Calculated properties

compound  case  functional  remark  average Hf polar off-centering along a [Å]  mean polar off-centring of hafnium along the b axis [Å]  mean polar displacement Δ_Hf along c [Å]  point-charge polarization with formal ionic charges [μC/cm2]
RP-type layered perovskite Ca5Hf4O13  Cmc2_1 (No. 36), relaxed to zero stress, a ≤ b along the ideal RP parent axes  DFT-PBEsol  not checked against measurements  0.020  0.020  0.000  7.9